First-principles data

crystal  symmetry  method  theoretical band gap [eV]
RaHgTe2  I4/mcm  G0W0 with spin-orbit coupling  1.08